crystal & space group & case & theory & electron affinity [eV] & experiment \\
\hline
Ag2HgSnSeS3 & Cm & (110) surface, ending in half a plane of Hg over Se, from the bulk band edges & r²SCAN+rVV10 & 5.3 & - \\
C2H2F3KO4S & P21/c, #14 & (101) facet, outermost layer F (out of KHSF), subsurface C (out of COF), a half layer of F, OF (out of COF), H, C, 2 O, O, KHSF, KHS (out of KHSF) and O, from the bulk band edges & HSE06 & 0.6 & - \\
SbSe2 & C2/m, #12 & (010) facet, outermost layer SbSe2, subsurface SbSe2, from the bulk band edges & r²SCAN+rVV10 & 4.3 & - \\
NbLaBa2O6 & C2/m, #12 & (11-1) facet, outermost layer O, subsurface LaNbO2, from the bulk band edges & HSE06 & 1.3 & - \\
HgRb6Se4 & P63mc, #186 & (11-20) facet, outermost layer Rb, subsurface RbSe, from the bulk band edges & HSE06 & 1.0 & - \\
NaCaAlF6 & P321 & (10-10) surface, ending in F over F, F and NaCaAl, from the bulk band edges & HSE06 & 1.4 & - \\
SnS & Cmc21, #36 & (150) facet, outermost layer Sn, subsurface S and Sn, from the bulk band edges & r²SCAN+rVV10 & 3.5 & SnS (Pnma): electron affinity 3.65 eV (single crystal, 300 K, XPS and IPES) \\
Tl2AlF5 & Cmcm & (010) surface, ending in half a plane of Tl over F, from the bulk band edges & r²SCAN & 2.2 & - \\
SiO2 & P-1, #2 & (010) facet, outermost layer O, subsurface Si, from the bulk band edges & r²SCAN & 3.3 & SiO2 (amorphous): electron affinity 0.9 eV (298 K) \\
MnLaSbO & P4/nmm, #129 & (110) facet, outermost layer a half layer of MnO, subsurface LaSb, from the bulk band edges & r²SCAN & 3.1 & - \\
GeNTe & C2/m, #12 & (023) facet, outermost layer a half layer of Te, subsurface Ge, from the bulk band edges & HSE06 & 3.6 & - \\
FeCa2O3Cl & P4/nmm, #129 & (101) facet, outermost layer O, subsurface Fe, from the bulk band edges & r²SCAN+U & 2.7 & - \\
GaScAg2Se4 & I-4, #82 & (101) facet, outermost layer Se, subsurface Ga, from the bulk band edges & HSE06 & 4.2 & - \\
Sr2SiO3Cl2 & I4/m, #87 & (101) facet, outermost layer a half layer of Cl, subsurface Sr, OCl, Sr, Cl, O, a half layer of Cl and SrSi, from the bulk band edges & HSE06 & 1.7 & - \\
VTaO5 & Pnma, #62 & (011) facet, outermost layer O, subsurface a half layer of O and V, from the bulk band edges & HSE06 & 6.6 & - \\
Zn7CdSe8 & F-43m, #216 & (210) facet, outermost layer 2 Se (out of 3 Se), subsurface 4 Zn, from the bulk band edges & HSE06 & 4.6 & - \\